Crystal & System & Theory & Remark & E − E$_v$ of Ge for the vertical 0 → -1 transition [eV] & Structural relaxation energy after vertical charging, q = 0 to q = -1 [eV] & Mass-weighted structural difference between the equilibrium geometries in charge states 0 and -1 [amu^½ Å] \\
\hline
a Ge dangling bond (backed by two Ge and one O) near the interface of GeO2 on Ge(001) & 0.8 Å into the Ge from interface 1 & hybrid DFT (HSE06) & one site in one model; this method failed its lab check on Si and SiC & 0.71 & 0.46 & 5.9 \\